According to DFT-HSE06, rhombohedral CdGa<sub>4</sub>Bi<sub>4</sub>S (space group R3m) has a calculated band gap of 0.0 eV.

According to DFT-HSE06, the (110) surface of Ba3O2 (space group I41md) (10.9 Å film) has a calculated band gap of 0.0 eV.

At the DFT-HSE06 level, a (010) slab of Fe<sub>5</sub>Ni (approximately 15 Å thick, {110} in cubic notation, with chromium replacing the outermost iron) shows a calculated band gap of 0.0 eV.

At the MS-PBEl level, a (101) slab of SrRuGa (ca. 8 Å thick, in the ordered crystal's own setting, outermost Ga sites occupied by Ge) shows a calculated band gap of 0.0 eV.

At the WC level, tetragonal BeCd<sub>3</sub>Te<sub>4</sub> (space group I-42m) shows a calculated band gap of 1.0 eV.

According to DFT-HSE06, the (100) face of tetragonal VMoN (space group P4/nmm) (5.8 Å thick film) has a calculated band gap of 0.0 eV.

At the r2SCAN+SOC level, orthorhombic V<sub>3</sub>Mo (space group Cmcm) shows a calculated band gap of 0.0 eV.

According to DFT-HSE06, triclinic ZnGa<sub>2</sub>SeTe<sub>3</sub> (space group P1) has a calculated band gap of 1.8 eV.